First-principles data

wet-etch step in which OH⁻(aq) cleaves the Si-Si bond of SiH3-SiH3 (cluster model of Si), 1 M etchant, no further explicit water, associative path / r2SCAN-D4/SMD//B3LYP-D4 (remark: this method missed its lab check; the vibrations don't confirm a saddle; with so few waters the barrier may be far off) / ΔG‡(25 °C, largest rise from reactants or any earlier minimum) 25.4 kJ/mol / log10(k_Eyring/s⁻¹) per bond at 25 °C with 1 mol/L etchant 8.3
aqueous cleavage of the Ge-O bond of Ge(GeH3)2(OH)-OGeH3 (a cluster model of germanium's native oxide) by HF with H3O⁺, 3 extra explicit H2O, [preassociated etchant] = 1 M, direct route, no adduct / LC-ωPBE-D3(BJ)/SMD//B3LYP-D4 (remark: this method missed its lab check; a lower path may exist) / maximum Gibbs energy rise from the reactants or any on- or off-path minimum to a later transition state at 25 °C 20.1 kJ/mol / common logarithm of the transition-state theory (TST) rate per bond per second with 1 molar pre-associated etchant at 25 °C 9.3
HF2⁻-mediated aqueous-phase cleavage of the Si-O bond at Si(OH)2-O in the ring Si(OH)2O(SiH2O)4, standing for SiO2, associative attack at 1 molar etchant, with 3 more water molecules included explicitly / r2SCAN-D4/SMD//B3LYP-D4 (remark: this method missed its lab check; rough, as its top isn't a saddle) / ΔG‡(25 °C, largest rise from reactants or any earlier minimum) 40.1 kJ/mol / log10(k_Eyring/s⁻¹) per bond at 25 °C with 1 mol/L etchant 5.8
acid-hydrolytic rupture of the Si–N linkage of SiF3-NHSi(OH)3 (a molecular model of silicon nitride) by H3O⁺ in aqueous media, associative attack at 1 molar etchant, with 3 more water molecules included explicitly / ωB97M-V/SMD//B3LYP-D4 (remark: this method missed its lab check; ωB97M-V's Si-N barriers are far below those from measured etch rates) / ΔG‡(25 °C, largest rise from reactants or any earlier minimum) 57.8 kJ/mol / log10(k_Eyring/s⁻¹) per bond at 25 °C with 1 mol/L etchant 2.7 / decimal logarithm of the second-order Eyring rate coefficient per bond in dm³ mol⁻¹ s⁻¹ at 25 °C and infinite dilution 2.7
splitting of the Si–Si bond of the SiGe model cluster SiH2(OH)-Si(SiH3)2GeH3 in water with HF2⁻ as the etching species, associative attack at 1 molar etchant, with 3 more water molecules included explicitly / ωB97M-V/C-PCM//B3LYP-D4 (remark: this method missed its lab check; rough, as its top isn't a saddle) / ΔG‡(25 °C, largest rise from reactants or any earlier minimum) 65.7 kJ/mol / log10(k_Eyring/s⁻¹) per bond at 25 °C with 1 mol/L etchant 1.3
aqueous cleavage of the Si-H bond of Si(OH)-H on an edge of a ten-atom cage cut from silicon and capped with H, as on a (100) face (a cluster model of silicon) by HF with H3O⁺, explicit solvation by 3 extra waters, 1 molar etchant in preassociated form, associative channel / PBE0-D3(BJ)/SMD//B3LYP-D4 (remark: this method missed its lab check) / ΔG‡(25 °C, largest rise from reactants or any earlier minimum) 70.1 kJ/mol / common logarithm of the transition-state theory (TST) rate per bond per second with 1 molar pre-associated etchant at 25 °C 0.5
the aqueous cleavage of the Si-N bond of SiF2-NH in the ring SiF2NH(SiH2NH)3 (a cluster model of silicon nitride) by OH⁻, 3 further explicit waters, etchant at 1 mol/L, an alternative to the lowest path found, associative path / ωB97M-V/SMD//B3LYP-D4 (remark: this method missed its lab check; ωB97M-V's Si-N barriers are far below those from measured etch rates) / ΔG‡(25 °C, largest rise from reactants or any earlier minimum) 63.8 kJ/mol
the aqueous oxidation of the Si-H bond of Si(OH)-H on an edge of a ten-atom cage cut from silicon and capped with H, as on a (100) face (a cluster model of silicon) by H2O2 with HCl, 3 further explicit waters, etchant at 1 mol/L, its parts already together, multistep oxidation / ωB97M-V/SMD//B3LYP-D4 (remark: this method missed its lab check) / ΔG‡(25 °C, largest rise from reactants or any earlier minimum) 110.9 kJ/mol / common logarithm of the transition-state theory (TST) rate per bond per second with 1 molar pre-associated etchant at 25 °C -6.6
the aqueous oxidation of the Ge-Ge bond of Ge(OH)2F-GeH3 (a cluster model of germanium) by H2O2, 3 further explicit waters, etchant at 1 mol/L, multistep oxidation / ωB97M-V/SMD//B3LYP-D4 (remark: this method missed its lab check; ωB97M-V's barriers for Ge and SiGe are far above those from measured etch rates) / ΔG‡(25 °C, largest rise from reactants or any earlier minimum) 115.6 kJ/mol / log10(k_Eyring/s⁻¹) per bond at 25 °C with 1 mol/L etchant -7.5 / decimal logarithm of the second-order Eyring rate coefficient per bond in dm³ mol⁻¹ s⁻¹ at 25 °C and infinite dilution -7.5
the aqueous cleavage of the Si-O bond of Si(OH)2F-OSi(OH)3 (a cluster model of SiO2) by HF, no further explicit waters, etchant at 1 mol/L, associative path / ωB97M-V/SMD//B3LYP-D4 (remark: this method missed its lab check) / ΔG‡(25 °C, largest rise from reactants or any earlier minimum) 95.1 kJ/mol / log10(k_Eyring/s⁻¹) per bond at 25 °C with 1 mol/L etchant -3.9 / decimal logarithm of the second-order Eyring rate coefficient per bond in dm³ mol⁻¹ s⁻¹ at 25 °C and infinite dilution -3.9
Si–N bond cleavage in SiF3-NHCH3 (a cluster model of SiCN) by HF in aqueous solution, explicit solvation by 3 further H2O, 1 mol dm⁻³ etchant, associative mechanism as an alternative to the lowest route found / DLPNO-CCSD(T)/CBS//B3LYP-D4 plus ωB97M-V/SMD solvation (remark: this method missed its lab check; rough, as a constrained structure stands in for a saddle; ωB97M-V's Si-N barriers are far below those from measured etch rates) / ΔG‡(25 °C, largest rise from reactants or any earlier minimum) 83.7 kJ/mol
aqueous cleavage of the In-O bond of In(OH)2(H2O)-OZn(OH)(H2O)2 (a cluster model of an oxide of In, Ga, Zn or Sn, such as IGZO or ITO) by water, extra explicit H2O: 3, medium: pure water, reaction: hydrolysis / r2SCAN-D4/SMD//B3LYP-D4 (remark: this method missed its lab check; the metal has fewer neighbors than in many solids, so may react far more easily than its film; the metal may hold too few waters; ωB97M-V's barriers on metals are below measured ones; forms with a further bridge, which can be much lower, were left out) / ΔG‡(25 °C, largest rise from reactants or any earlier minimum) 28.6 kJ/mol / per-bond log10 TST rate (rate in s⁻¹) in water alone at T = 25 °C 7.8
the aqueous cleavage of the Si-O bond of Si(OH)3-OH by acid hydrolysis with H3O⁺, 4 further explicit waters, etchant at 1 mol/L, an alternative to the lowest path found, associative path / ωB97M-V/C-PCM//B3LYP-D4 (remark: this method missed its lab check; probably too high, as the hydronium must stay beside the bond) / ΔG‡(25 °C, largest rise from reactants or any earlier minimum) 77.7 kJ/mol
water-induced Si–O bond scission in aqueous Si(OH)F2-OSiH3 (a molecular model of SiO2), 6 additional explicit water molecules, pure water, associative mechanism / ωB97M-V/SMD//B3LYP-D4 (remark: this method missed its lab check) / ΔG‡(25 °C, largest rise from reactants or any earlier minimum) 33.0 kJ/mol / per-bond log10 TST rate (rate in s⁻¹) in water alone at T = 25 °C 7.0
aqueous cleavage of the Si-O bond of Si-OH at a corner of the cage Si4O6, whose other corners bear H (a cluster model of SiO2) by OH⁻, associative attack at 1 molar etchant, with 3 more water molecules included explicitly / PBE0-D3(BJ)/SMD//B3LYP-D4 (remark: this method missed its lab check) / ΔG‡(25 °C, largest rise from reactants or any earlier minimum) 63.8 kJ/mol / log10(k_Eyring/s⁻¹) per bond at 25 °C with 1 mol/L etchant 1.6
aqueous cleavage of the Si-O bond of Si(OH)3-OH by water (helped by H2PO4⁻), associative attack at 1 molar etchant, with 3 more water molecules included explicitly / ωB97M-V/SMD//B3LYP-D4 (remark: this method missed its lab check) / ΔG‡(25 °C, largest rise from reactants or any earlier minimum) 59.4 kJ/mol / log10(k_Eyring/s⁻¹) per bond at 25 °C with 1 mol/L etchant 2.4 / decimal logarithm of the second-order Eyring rate coefficient per bond in dm³ mol⁻¹ s⁻¹ at 25 °C and infinite dilution 2.4